Computed values

LAK with a full core hole on r²SCAN geometries gives an O atom (neighbours Zn at 1.98 Å (which has 4 O), In at 2.14 Å (5 O), In at 2.15 Å (6 O), In at 2.39 Å (5 O)) in In-Zn-O in the amorphous phase (In:Zn at. ratio 5:1) (defect-free quenched configuration #3, spectral broadening 1 eV, measured ZnO peak used as the energy calibration standard) (remark: such values missed their lab check; a learned potential made the glass) an O K-edge onset energy (σ = 0.25 Mb) of 531.22 eV, an absorption-weighted mean photon energy ⟨E⟩ at the O K edge from 528 to 548 eV of 538.36 eV, an O K-edge XAS peak position (1st of 4 peaks) of 533.2 eV, an O K-edge XAS peak position (peak 2 of 4) of 535.3 eV, an E_peak (O K-edge absorption, peak 3 of 4) of 538.4 eV and an energy position of peak 4 of 4 in the O K-edge X-ray absorption near-edge structure of 543.2 eV.
PBEsol on HSE06 geometries predicts that a vanadium substitutional on silicon in β-trisilicon tetranitride in P6_3/m (charge 0, spin 1/2, about Cs symmetry, nucleus: N with 3 Si at 1.73 to 1.74 Å, 4.22 Å from the atom with the most spin, mean of 2 alike) has a ¹⁴N isotropic hyperfine coupling constant of 1.05 MHz, a dipolar hyperfine coupling T of ¹⁴N (A∥ = A_iso + 2T) of 0.13 MHz, an e²Qq/h (¹⁴N) of -2.17 MHz and a Voronoi spin population of the atom of 0.002 electrons.